Calculated properties

(310)-oriented Eu3GaO surface (I4/mcm) / r2SCAN / E_vac − E_F: 2.44 eV
(100)-oriented Ta2WB2 surface (P4/mbm) / r2SCAN / E_vac − E_F: 4.28 eV
Ta2NbCo3Si3 (Pnma), (001) surface, no spin / r2SCAN / E_vac − E_F: 4.47 eV
(111)-oriented Y2Zn surface (Pnma) / r2SCAN / E_vac − E_F: 2.91 eV
(11-23)-oriented α-Zr surface / r2SCAN / E_vac − E_F: 3.29 eV [observed: Zr (P63/mmc): work function = 4.05 eV (thermionic)]
(0001)-oriented Pb6Sc7Hf8N12 surface (P-31m) / r2SCAN / E_vac − E_F: 4.53 eV
(10-13)-oriented BaPt2Sn surface (P63/mmc) / r2SCAN / E_vac − E_F: 3.54 eV
(001)-oriented LuPd surface (Cmcm) / r2SCAN+rVV10 / E_vac − E_F: 3.73 eV